{"compound": "orthorhombic Hf1 Si6 Ti5", "space_group": "No. 47", "method": "PBEsol", "density of states within about 0.4 eV of the Fermi level [states/eV per atom]": 0.588}
{"compound": "hexagonal N2 Nb1 Ta1", "space_group": "No. 187", "system": "P-6m2 ordered phase, 62% dissimilar pairs", "method": "r2SCAN", "density of states within about 0.4 eV of the Fermi level [states/eV per atom]": 0.067}
{"compound": "CuMgS2", "space_group": "P-6m2", "method": "revPBE+D3(BJ)", "density of states within about 0.4 eV of the Fermi level [states/eV per atom]": 0.468}
{"compound": "trigonal Mo1 S8 V1 W2", "space_group": "No. 156", "system": "under an applied pressure of 2 GPa", "method": "PBE+D3(BJ)", "density of states within about 0.4 eV of the Fermi level [states/eV per atom]": 0.165, "spin polarisation near the Fermi level [%]": -20.32, "largest spin moment on one atom [μB]": 0.637}
{"compound": "trigonal S2 Se3 Te3 Ti4", "space_group": "No. 156", "method": "r2SCAN+rVV10+SOC", "density of states within about 0.4 eV of the Fermi level [states/eV per atom]": 0.539}
{"compound": "violarite (FeNi2S4)", "space_group": "No. 227", "system": "under biaxial strain of +1.5% in the (111) plane", "method": "PBEsol", "density of states within about 0.4 eV of the Fermi level [states/eV per atom]": 0.558, "energy relative to the unstrained cell [meV/atom]": 3.794, "mean in-plane stress, positive in tension [GPa]": 2.809}
{"compound": "monoclinic Ge5 Sn3", "space_group": "No. 6", "system": "under an applied pressure of 2 GPa", "method": "r2SCAN", "density of states within about 0.4 eV of the Fermi level [states/eV per atom]": 0.047}
{"compound": "hexagonal Ge3 W5", "space_group": "No. 193", "system": "biaxially strained by +2.25% in the (0001) plane, cell otherwise fixed", "method": "r2SCAN", "density of states within about 0.4 eV of the Fermi level [states/eV per atom]": 0.700}
{"compound": "NbTi3O8", "space_group": "C2/m", "system": "+1.5% biaxial strain in the (001) plane, other dimensions held", "method": "PBE", "remark": "doubtful", "density of states within about 0.4 eV of the Fermi level [states/eV per atom]": 0.362, "spin polarisation near the Fermi level [%]": 33.76}
{"compound": "trigonal Nb1 Se5 Te3 W3", "space_group": "No. 156", "method": "LDA", "remark": "doubtful", "density of states within about 0.4 eV of the Fermi level [states/eV per atom]": 0.291}
{"compound": "tetragonal Co2 Pd3 Si10", "space_group": "No. 139", "system": "under biaxial strain of -1.6% in the (001) plane", "method": "PBEsol", "density of states within about 0.4 eV of the Fermi level [states/eV per atom]": 0.280, "energy relative to the unstrained cell [meV/atom]": 2.608, "mean in-plane stress, positive in tension [GPa]": -1.802}
{"compound": "CuO", "space_group": "P63/mmc", "system": "+3% biaxial strain in the (0001) plane", "method": "PBEsol+D3(BJ)", "remark": "doubtful", "density of states within about 0.4 eV of the Fermi level [states/eV per atom]": 1.057}